Calculated properties

1. loss of one Cl atom from adsorbed SiH₂Cl to the Ru(0001) surface, leaving SiH₂* and Cl*: harmonic transition-state theory on rev-vdW-DF2 (remark: this method missed its lab check on barriers) log10 of the forward rate constant in s⁻¹ (200 °C) 9.2, log10 of the forward rate constant in s⁻¹ (300 °C) 9.8, log10 of the forward rate constant in s⁻¹ (400 °C) 10.2, log10 of the backward rate constant in s⁻¹ (300 °C, per site at unit coverages) 5.6